DFT results

formula & symmetry & functional & remark & ω_max(Γ) [cm^-1] \\
\hline
Ni5S & C2/m & PBEsol & without LO-TO splitting & 399 \\
Ni2In5 & C2/m & SevenNet-0 (machine-learned potential) & without LO-TO splitting & 210 \\